First-principles data

| formula | case | functional | electron work function [eV] |
|---|---|---|---|
| MgRh2 | (10-10) film, about 13 Å thick, with Cd for the outermost Mg | HSE06 | 4.27 |